Calculated properties

Within r2SCAN+rVV10, monoclinic ordered Zn0.5Hg0.5Se0.25S0.5Te0.25 (Pm, monoclinic) is found to have a theoretical VBM–CBM gap of 0.0 eV.